{"compound": "diffusion of the pair of substitutional C and a vacancy on N sites along the Σ3 (111)[1-10] symmetric tilt grain boundary in rock-salt TiN", "method": "PBEsol", "remark": "not checked against measurements", "diffusion barrier along [1-10] [eV]": 3.94, "diffusion barrier along [11-2] [eV]": 3.94, "excess migration barrier over bulk for the easiest direction [eV]": -0.48, "migration barrier in the easiest direction minus the bulk's, plus the segregation energy [eV]": -0.60}
{"compound": "ZrC", "space_group": "No. 225", "system": "diffusion of interstitial tin", "method": "optB86b-vdW on r2SCAN geometries", "remark": "not checked against measurements", "barrier to long-range 3D migration [eV]": 3.76, "formation energy of the highest transition state for Sn migration, referenced to bulk Sn [eV]": 12.19, "relative energy of the true interstitial configuration, referenced to the most stable configuration with the atom on a host site [eV]": 2.31, "Em for the direct interstitial mechanism, solute never residing on a host site [eV]": 1.45}
{"compound": "diffusion of the pair of substitutional Mo and a vacancy on Ni sites along the Σ5 (310)[001] symmetric tilt grain boundary in CsCl-type NiAl", "method": "r2SCAN", "remark": "not checked against measurements; a lower path may exist", "diffusion barrier along [001] [eV]": 2.34}
{"compound": "cubic BAs", "system": "diffusion of interstitial ruthenium, path: the lowest for long-range travel, charge 0", "method": "PBEsol", "remark": "not checked against measurements", "activation energy for migration [eV]": 2.05, "migration volume (positive if pressure raises the barrier) [Å3]": 5.1, "biaxial strain sensitivity of the activation energy for migration, (001) plane, tension positive, signed minimum over orientations [meV/%]": -72, "highest slope of migration energy vs. tensile biaxial strain in the (001) plane among hop orientations [meV/%]": -54, "lower limit over orientations of the slope of hopping barrier versus tensile strain, uniaxial loading along [110] [meV/%]": -97, "highest change in migration barrier per unit tensile strain over all orientations, uniaxial stress along [110] [meV/%]": 26}